| Formula | Symmetry | System | Method | Remark | Result | experimental value |
|---|---|---|---|---|---|---|
| tetragonal In$_{2}$SnS | #122 | - | HSE | - | maximum directional lattice thermal conductivity κ$_{lat}$ at T = 300 K (BTE with HSE06 force constants) 3.98 W m⁻¹ K⁻¹ | - |
| MnTiO3 | R3c | temperature: 300 | HSE | without scattering by spins | maximum directional lattice thermal conductivity κ$_{lat}$ at T = 300 K (BTE with HSE06 force constants) 6.72 W m⁻¹ K⁻¹; κ$_{L}$,avg (300 K, isotopically pure, BTE, HSE06) 6.64 W m⁻¹ K⁻¹; κ$_{ph}$(300 K) along a from HSE06 Boltzmann transport calculations 6.72 W m⁻¹ K⁻¹; lattice contribution to the thermal conductivity along b at 300 K (Boltzmann transport, HSE06 hybrid functional) 6.72 W m⁻¹ K⁻¹; κ$_{L}$,c (300 K, BTE, HSE06) 6.44 W m⁻¹ K⁻¹ | - |
| tetragonal CsAcNb$_{2}$O$_{7}$ | #123 | temperature: 300 | HSE | - | maximum directional lattice thermal conductivity κ$_{lat}$ at T = 300 K (BTE with HSE06 force constants) 3.88 W m⁻¹ K⁻¹; κ$_{L}$,avg (300 K, isotopically pure, BTE, HSE06) 2.87 W m⁻¹ K⁻¹; four-phonon scattering rate normalized to the total rate for heat-carrying phonons at 300 K (BTE at the HSE06 level) 18.0 %; Λ at κ$_{cum}$/κ$_{L}$ = 0.5 (HSE06 phonon BTE, 300 K) 3.0 nm; κ$_{ph}$(300 K) along a from HSE06 Boltzmann transport calculations 3.88 W m⁻¹ K⁻¹; lattice contribution to the thermal conductivity along b at 300 K (Boltzmann transport, HSE06 hybrid functional) 3.88 W m⁻¹ K⁻¹ | - |
| rhombohedral Zn$_{2}$NiSeO$_{6}$ | #146 | temperature: 300, grain: 20 | HSE | without scattering by spins | maximum directional lattice thermal conductivity κ$_{lat}$ at T = 300 K (BTE with HSE06 force constants) 5.61 W m⁻¹ K⁻¹; κ$_{L}$,avg (300 K, isotopically pure, BTE, HSE06) 4.97 W m⁻¹ K⁻¹; κ$_{ph}$(300 K) along a from HSE06 Boltzmann transport calculations 5.61 W m⁻¹ K⁻¹; lattice contribution to the thermal conductivity along b at 300 K (Boltzmann transport, HSE06 hybrid functional) 5.61 W m⁻¹ K⁻¹; κ$_{L}$,c (300 K, BTE, HSE06) 3.54 W m⁻¹ K⁻¹ | - |
| tetragonal Ag$_{2}$MgGeO$_{4}$ | #82 | - | HSE | - | maximum directional lattice thermal conductivity κ$_{lat}$ at T = 300 K (BTE with HSE06 force constants) 1.07 W m⁻¹ K⁻¹ | - |
| AgZn2InTe4 | I-42m | - | HSE | - | maximum directional lattice thermal conductivity κ$_{lat}$ at T = 300 K (BTE with HSE06 force constants) 4.30 W m⁻¹ K⁻¹ | - |
| Mg2HgZn2Se5 | I-4m2 | temperature: 300 | HSE | - | maximum directional lattice thermal conductivity κ$_{lat}$ at T = 300 K (BTE with HSE06 force constants) 3.92 W m⁻¹ K⁻¹; κ$_{L}$,avg (300 K, isotopically pure, BTE, HSE06) 3.17 W m⁻¹ K⁻¹; four-phonon scattering rate normalized to the total rate for heat-carrying phonons at 300 K (BTE at the HSE06 level) 26.0 %; Λ at κ$_{cum}$/κ$_{L}$ = 0.5 (HSE06 phonon BTE, 300 K) 18.8 nm; κ$_{ph}$(300 K) along a from HSE06 Boltzmann transport calculations 3.92 W m⁻¹ K⁻¹; lattice contribution to the thermal conductivity along b at 300 K (Boltzmann transport, HSE06 hybrid functional) 3.92 W m⁻¹ K⁻¹ | - |
| orthorhombic Hg$_{2}$CdSe$_{3}$ | #44 | temperature: 300 | HSE | - | maximum directional lattice thermal conductivity κ$_{lat}$ at T = 300 K (BTE with HSE06 force constants) 1.15 W m⁻¹ K⁻¹; κ$_{L}$,avg (300 K, isotopically pure, BTE, HSE06) 1.10 W m⁻¹ K⁻¹; four-phonon scattering rate normalized to the total rate for heat-carrying phonons at 300 K (BTE at the HSE06 level) 37.0 %; Λ at κ$_{cum}$/κ$_{L}$ = 0.5 (HSE06 phonon BTE, 300 K) 35.9 nm; κ$_{ph}$(300 K) along a from HSE06 Boltzmann transport calculations 1.15 W m⁻¹ K⁻¹; lattice contribution to the thermal conductivity along b at 300 K (Boltzmann transport, HSE06 hybrid functional) 1.03 W m⁻¹ K⁻¹ | - |
| Lu2Sn2O7 | Fd-3m | - | HSE | - | maximum directional lattice thermal conductivity κ$_{lat}$ at T = 300 K (BTE with HSE06 force constants) 2.20 W m⁻¹ K⁻¹ | - |
| tetragonal In$_{4}$Sb$_{3}$As | #121 | temperature: 300 | HSE | - | maximum directional lattice thermal conductivity κ$_{lat}$ at T = 300 K (BTE with HSE06 force constants) 13.23 W m⁻¹ K⁻¹; κ$_{L}$,avg (300 K, isotopically pure, BTE, HSE06) 12.91 W m⁻¹ K⁻¹; four-phonon scattering rate normalized to the total rate for heat-carrying phonons at 300 K (BTE at the HSE06 level) 14.0 %; Λ at κ$_{cum}$/κ$_{L}$ = 0.5 (HSE06 phonon BTE, 300 K) 328.9 nm; κ$_{ph}$(300 K) along a from HSE06 Boltzmann transport calculations 13.23 W m⁻¹ K⁻¹; lattice contribution to the thermal conductivity along b at 300 K (Boltzmann transport, HSE06 hybrid functional) 13.23 W m⁻¹ K⁻¹ | - |
| orthorhombic MgSiN2 | Pna21 | temperature: 300 | HSE | - | maximum directional lattice thermal conductivity κ$_{lat}$ at T = 300 K (BTE with HSE06 force constants) 61.08 W m⁻¹ K⁻¹; κ$_{L}$,avg (300 K, isotopically pure, BTE, HSE06) 61.22 W m⁻¹ K⁻¹; four-phonon scattering rate normalized to the total rate for heat-carrying phonons at 300 K (BTE at the HSE06 level) 2.0 %; Λ at κ$_{cum}$/κ$_{L}$ = 0.5 (HSE06 phonon BTE, 300 K) 215.5 nm; κ$_{ph}$(300 K) along a from HSE06 Boltzmann transport calculations 53.64 W m⁻¹ K⁻¹; lattice contribution to the thermal conductivity along b at 300 K (Boltzmann transport, HSE06 hybrid functional) 61.08 W m⁻¹ K⁻¹ | thermal conductivity = 23 W/(m K) (ceramic, 300 K) |
| monoclinic AgZnGaSe$_{3}$ | #8 | - | HSE | - | maximum directional lattice thermal conductivity κ$_{lat}$ at T = 300 K (BTE with HSE06 force constants) 3.26 W m⁻¹ K⁻¹ | - |
| Ca4ZrO6 | R-3c | - | HSE | - | maximum directional lattice thermal conductivity κ$_{lat}$ at T = 300 K (BTE with HSE06 force constants) 2.94 W m⁻¹ K⁻¹ | - |
| double perovskite Ba2MnWO6 | Fm-3m | temperature: 300 | HSE | without scattering by spins | maximum directional lattice thermal conductivity κ$_{lat}$ at T = 300 K (BTE with HSE06 force constants) 3.79 W m⁻¹ K⁻¹; κ$_{L}$,avg (300 K, isotopically pure, BTE, HSE06) 3.80 W m⁻¹ K⁻¹; κ$_{ph}$(300 K) along a from HSE06 Boltzmann transport calculations 3.79 W m⁻¹ K⁻¹; lattice contribution to the thermal conductivity along b at 300 K (Boltzmann transport, HSE06 hybrid functional) 3.79 W m⁻¹ K⁻¹; κ$_{L}$,c (300 K, BTE, HSE06) 3.79 W m⁻¹ K⁻¹ | - |
| RaZnOSe | Cmcm | - | HSE | - | maximum directional lattice thermal conductivity κ$_{lat}$ at T = 300 K (BTE with HSE06 force constants) 2.61 W m⁻¹ K⁻¹ | - |
| tetragonal HfWO$_{4}$ | #141 | temperature: 300 | HSE | without scattering by spins | maximum directional lattice thermal conductivity κ$_{lat}$ at T = 300 K (BTE with HSE06 force constants) 16.40 W m⁻¹ K⁻¹; κ$_{L}$,avg (300 K, isotopically pure, BTE, HSE06) 16.28 W m⁻¹ K⁻¹; κ$_{ph}$(300 K) along a from HSE06 Boltzmann transport calculations 16.40 W m⁻¹ K⁻¹; lattice contribution to the thermal conductivity along b at 300 K (Boltzmann transport, HSE06 hybrid functional) 16.40 W m⁻¹ K⁻¹; κ$_{L}$,c (300 K, BTE, HSE06) 15.86 W m⁻¹ K⁻¹ | - |
| CrVO4-type VPO4 | Cmcm | temperature: 300 | HSE | without scattering by spins | maximum directional lattice thermal conductivity κ$_{lat}$ at T = 300 K (BTE with HSE06 force constants) 25.24 W m⁻¹ K⁻¹; κ$_{L}$,avg (300 K, isotopically pure, BTE, HSE06) 21.26 W m⁻¹ K⁻¹; κ$_{ph}$(300 K) along a from HSE06 Boltzmann transport calculations 25.24 W m⁻¹ K⁻¹; lattice contribution to the thermal conductivity along b at 300 K (Boltzmann transport, HSE06 hybrid functional) 19.56 W m⁻¹ K⁻¹; κ$_{L}$,c (300 K, BTE, HSE06) 18.91 W m⁻¹ K⁻¹ | - |
| orthorhombic Mg$_{2}$InPN$_{4}$ | #31 | temperature: 300 | HSE | - | maximum directional lattice thermal conductivity κ$_{lat}$ at T = 300 K (BTE with HSE06 force constants) 34.54 W m⁻¹ K⁻¹; κ$_{L}$,avg (300 K, isotopically pure, BTE, HSE06) 31.63 W m⁻¹ K⁻¹; four-phonon scattering rate normalized to the total rate for heat-carrying phonons at 300 K (BTE at the HSE06 level) 2.2 %; Λ at κ$_{cum}$/κ$_{L}$ = 0.5 (HSE06 phonon BTE, 300 K) 348.7 nm; κ$_{ph}$(300 K) along a from HSE06 Boltzmann transport calculations 34.54 W m⁻¹ K⁻¹; lattice contribution to the thermal conductivity along b at 300 K (Boltzmann transport, HSE06 hybrid functional) 25.86 W m⁻¹ K⁻¹ | - |
| scheelite-type CaMoO4 | I41/a | - | HSE | - | maximum directional lattice thermal conductivity κ$_{lat}$ at T = 300 K (BTE with HSE06 force constants) 3.00 W m⁻¹ K⁻¹ | - |
| Ba4PdO6 | R-3c | - | HSE | - | maximum directional lattice thermal conductivity κ$_{lat}$ at T = 300 K (BTE with HSE06 force constants) 3.08 W m⁻¹ K⁻¹ | - |
| orthorhombic La$_{2}$CuInS$_{5}$ | #62 | - | HSE | - | maximum directional lattice thermal conductivity κ$_{lat}$ at T = 300 K (BTE with HSE06 force constants) 1.59 W m⁻¹ K⁻¹ | - |
| orthorhombic Ga$_{2}$Al$_{2}$Sb$_{2}$O$_{9}$ | #55 | temperature: 300 | HSE | - | maximum directional lattice thermal conductivity κ$_{lat}$ at T = 300 K (BTE with HSE06 force constants) 11.47 W m⁻¹ K⁻¹; κ$_{L}$,avg (300 K, isotopically pure, BTE, HSE06) 9.38 W m⁻¹ K⁻¹; four-phonon scattering rate normalized to the total rate for heat-carrying phonons at 300 K (BTE at the HSE06 level) 4.3 %; Λ at κ$_{cum}$/κ$_{L}$ = 0.5 (HSE06 phonon BTE, 300 K) 108.6 nm; κ$_{ph}$(300 K) along a from HSE06 Boltzmann transport calculations 7.89 W m⁻¹ K⁻¹; lattice contribution to the thermal conductivity along b at 300 K (Boltzmann transport, HSE06 hybrid functional) 8.56 W m⁻¹ K⁻¹ | - |
| trigonal lanthanum borogermanate | #144 | - | HSE | - | maximum directional lattice thermal conductivity κ$_{lat}$ at T = 300 K (BTE with HSE06 force constants) 4.90 W m⁻¹ K⁻¹ | - |
| monoclinic Cu$_{2}$Ga$_{2}$Se$_{3}$S | #5 | temperature: 300 | HSE | - | maximum directional lattice thermal conductivity κ$_{lat}$ at T = 300 K (BTE with HSE06 force constants) 6.49 W m⁻¹ K⁻¹; κ$_{L}$,avg (300 K, isotopically pure, BTE, HSE06) 6.04 W m⁻¹ K⁻¹; four-phonon scattering rate normalized to the total rate for heat-carrying phonons at 300 K (BTE at the HSE06 level) 13.0 %; Λ at κ$_{cum}$/κ$_{L}$ = 0.5 (HSE06 phonon BTE, 300 K) 148.8 nm; κ$_{ph}$(300 K) along a from HSE06 Boltzmann transport calculations 6.42 W m⁻¹ K⁻¹; lattice contribution to the thermal conductivity along b at 300 K (Boltzmann transport, HSE06 hybrid functional) 5.81 W m⁻¹ K⁻¹ | - |
| tetragonal CeCdV$_{2}$O$_{8}$ | #119 | temperature: 300 | HSE | - | maximum directional lattice thermal conductivity κ$_{lat}$ at T = 300 K (BTE with HSE06 force constants) 3.00 W m⁻¹ K⁻¹; κ$_{L}$,avg (300 K, isotopically pure, BTE, HSE06) 2.78 W m⁻¹ K⁻¹; four-phonon scattering rate normalized to the total rate for heat-carrying phonons at 300 K (BTE at the HSE06 level) 15.4 %; Λ at κ$_{cum}$/κ$_{L}$ = 0.5 (HSE06 phonon BTE, 300 K) 8.0 nm; κ$_{ph}$(300 K) along a from HSE06 Boltzmann transport calculations 2.67 W m⁻¹ K⁻¹; lattice contribution to the thermal conductivity along b at 300 K (Boltzmann transport, HSE06 hybrid functional) 2.67 W m⁻¹ K⁻¹ | - |
| Cu2ZnSiTe2S2 | C2 | temperature: 300 | HSE | - | maximum directional lattice thermal conductivity κ$_{lat}$ at T = 300 K (BTE with HSE06 force constants) 5.04 W m⁻¹ K⁻¹; κ$_{L}$,avg (300 K, isotopically pure, BTE, HSE06) 4.89 W m⁻¹ K⁻¹; four-phonon scattering rate normalized to the total rate for heat-carrying phonons at 300 K (BTE at the HSE06 level) 11.4 %; Λ at κ$_{cum}$/κ$_{L}$ = 0.5 (HSE06 phonon BTE, 300 K) 101.9 nm; κ$_{ph}$(300 K) along a from HSE06 Boltzmann transport calculations 4.95 W m⁻¹ K⁻¹; lattice contribution to the thermal conductivity along b at 300 K (Boltzmann transport, HSE06 hybrid functional) 4.79 W m⁻¹ K⁻¹ | - |
| tetragonal AgZn$_{2}$InS$_{4}$ | #82 | temperature: 300, grain: 20 | HSE | - | maximum directional lattice thermal conductivity κ$_{lat}$ at T = 300 K (BTE with HSE06 force constants) 5.20 W m⁻¹ K⁻¹; κ$_{L}$,avg (300 K, isotopically pure, BTE, HSE06) 5.17 W m⁻¹ K⁻¹; four-phonon scattering rate normalized to the total rate for heat-carrying phonons at 300 K (BTE at the HSE06 level) 23.7 %; Λ at κ$_{cum}$/κ$_{L}$ = 0.5 (HSE06 phonon BTE, 300 K) 148.1 nm; κ$_{ph}$(300 K) along a from HSE06 Boltzmann transport calculations 5.20 W m⁻¹ K⁻¹; lattice contribution to the thermal conductivity along b at 300 K (Boltzmann transport, HSE06 hybrid functional) 5.20 W m⁻¹ K⁻¹ | - |
| orthorhombic SrZn$_{2}$O$_{3}$ | #71 | - | HSE | - | maximum directional lattice thermal conductivity κ$_{lat}$ at T = 300 K (BTE with HSE06 force constants) 4.31 W m⁻¹ K⁻¹ | - |
| orthorhombic ScAsTe | #62 | temperature: 300 | HSE | - | maximum directional lattice thermal conductivity κ$_{lat}$ at T = 300 K (BTE with HSE06 force constants) 6.47 W m⁻¹ K⁻¹; κ$_{L}$,avg (300 K, isotopically pure, BTE, HSE06) 5.19 W m⁻¹ K⁻¹; four-phonon scattering rate normalized to the total rate for heat-carrying phonons at 300 K (BTE at the HSE06 level) 3.7 %; Λ at κ$_{cum}$/κ$_{L}$ = 0.5 (HSE06 phonon BTE, 300 K) 29.9 nm; κ$_{ph}$(300 K) along a from HSE06 Boltzmann transport calculations 4.84 W m⁻¹ K⁻¹; lattice contribution to the thermal conductivity along b at 300 K (Boltzmann transport, HSE06 hybrid functional) 6.47 W m⁻¹ K⁻¹ | - |
| rhombohedral ZnGaAsS | #160 | temperature: 300 | HSE | - | maximum directional lattice thermal conductivity κ$_{lat}$ at T = 300 K (BTE with HSE06 force constants) 19.61 W m⁻¹ K⁻¹; κ$_{L}$,avg (300 K, isotopically pure, BTE, HSE06) 20.08 W m⁻¹ K⁻¹; four-phonon scattering rate normalized to the total rate for heat-carrying phonons at 300 K (BTE at the HSE06 level) 9.0 %; Λ at κ$_{cum}$/κ$_{L}$ = 0.5 (HSE06 phonon BTE, 300 K) 189.8 nm; κ$_{ph}$(300 K) along a from HSE06 Boltzmann transport calculations 19.61 W m⁻¹ K⁻¹; lattice contribution to the thermal conductivity along b at 300 K (Boltzmann transport, HSE06 hybrid functional) 19.61 W m⁻¹ K⁻¹ | - |
| chalcopyrite CuGaSe2 | I-42d | temperature: 300 | HSE | - | maximum directional lattice thermal conductivity κ$_{lat}$ at T = 300 K (BTE with HSE06 force constants) 7.80 W m⁻¹ K⁻¹; κ$_{L}$,avg (300 K, isotopically pure, BTE, HSE06) 7.09 W m⁻¹ K⁻¹; four-phonon scattering rate normalized to the total rate for heat-carrying phonons at 300 K (BTE at the HSE06 level) 13.6 %; Λ at κ$_{cum}$/κ$_{L}$ = 0.5 (HSE06 phonon BTE, 300 K) 233.9 nm; κ$_{ph}$(300 K) along a from HSE06 Boltzmann transport calculations 6.66 W m⁻¹ K⁻¹; lattice contribution to the thermal conductivity along b at 300 K (Boltzmann transport, HSE06 hybrid functional) 6.66 W m⁻¹ K⁻¹ | - |
| Ca2BeN2 | C2/m | temperature: 300 | HSE | - | maximum directional lattice thermal conductivity κ$_{lat}$ at T = 300 K (BTE with HSE06 force constants) 8.39 W m⁻¹ K⁻¹; κ$_{L}$,avg (300 K, isotopically pure, BTE, HSE06) 7.51 W m⁻¹ K⁻¹; four-phonon scattering rate normalized to the total rate for heat-carrying phonons at 300 K (BTE at the HSE06 level) 7.1 %; Λ at κ$_{cum}$/κ$_{L}$ = 0.5 (HSE06 phonon BTE, 300 K) 27.0 nm; κ$_{ph}$(300 K) along a from HSE06 Boltzmann transport calculations 6.63 W m⁻¹ K⁻¹; lattice contribution to the thermal conductivity along b at 300 K (Boltzmann transport, HSE06 hybrid functional) 8.37 W m⁻¹ K⁻¹ | - |